Calculated properties

- Ta4AsP7 (P1): DFT (r2SCAN) mean nearest-neighbor distance d_NN(As) 2.283 angstrom